First-principles data

## rock-salt TbAs(100)/hexagonal Tb(10-10) interface
r2SCAN+rVV10 results
work of separation: 1.65 J/m²
shortest distance across: 2.76 Å
contact potential: 0.577 eV

## 1L-ZrSe₂/1L-MoS₂
r2SCAN+rVV10 with HSE06 band edges results
remark: this method failed a lab check: barrier for holes
hole barrier from the lower sheet into the upper: -0.265 eV